S in P3221, No. 154 by GLLB-SC => calculated minimum direct energy gap 3.919 eV
Se1 Zn1 in P63mc, No. 186 by PBEsol+D3 => calculated minimum direct energy gap 1.324 eV; vs measured: Se1 Zn1 (cubic, F-43m): band gap = 2.6 eV